When LaTiPt$_{2}$Cu (I-4m2) is calculated with r2SCAN, the imaginary part of the interband dielectric function at 3 eV is 14 and the imaginary part of the interband dielectric function at 5 eV is 8.2. We ran r2SCAN+U+rVV10 on In$_{2}$VBr$_{4}$ (Pbam) and found that its magnetisation μ$_{0M}$ is 0.17 T. We ran r2SCAN on Zr$_{4}$Ti$_{2}$Ga$_{3}$N$_{3}$ (C2/c) and found that its D(E$_{F}$) is 0.38 per eV per atom. When rhombohedral Cs2NaSc3F12 (R-3m, rhombohedral) is calculated with r2SCAN with spin–orbit coupling, the valence-band spin splitting is 0.00 meV, the α (VB spin splitting) is 0.00 eV Å, the energy separation of the spin-split conduction bands is 0.00 meV and the conduction-band spin-splitting coefficient α is 0.00 eV Å. We ran r2SCAN on BaRh2Ga9 (P6/mmm) and found that its electric field gradient (EFG) V$_{zz}$ at barium nuclei is -0.18 ×10²¹ V/m², its electric field gradient asymmetry η at the barium nucleus is 0.00, its absolute value of eQV_zz/h at the barium nucleus is 1.05 MHz, its highest pure quadrupole resonance frequency of barium is 0.527 MHz, its electric field gradient (EFG) V$_{zz}$ at rhodium nuclei is -1.80 ×10²¹ V/m² and its electric field gradient asymmetry η at the rhodium nucleus is 0.00. When C3H2Cl3N3 (P21/c) is calculated with r2SCAN+rVV10 shifted to the HSE06 gap, the n$_{∞}$ is 1.78, the optical dielectric constant is 3.18, the refractive index at 589 nm is 1.82, the optical birefringence (λ → ∞) is 0.240, the birefringence Δn at 589 nm is 0.274 and the Abbe number V$_{d}$ is 29. We ran r2SCAN+U+rVV10 on VTeF$_{2}$ (P2/c) and found that its vanadium 3d density of states at the Fermi energy per eV per vanadium atom is 0.20, its tellurium 5s density of states at the Fermi energy per eV per tellurium atom is 0.024, its tellurium 5p density of states at the Fermi energy per eV per tellurium atom is 0.53 and its fluorine 2p density of states at the Fermi energy per eV per fluorine atom is 0.008. We ran r2SCAN+rVV10 on ZnIn$_{2}$Se$_{2}$S$_{2}$ (P1) and found that its Zn 3d orbital occupancy per atom is 10, its occupied Zn 3d band center relative to the valence band maximum is -6.23 eV, its In 5s orbital occupancy per atom is 1.0, its occupied In 5s band center relative to the valence band maximum is -6.09 eV, its In 5p orbital occupancy per atom is 1.6 and its Se 4p orbital occupancy per atom is 4.7.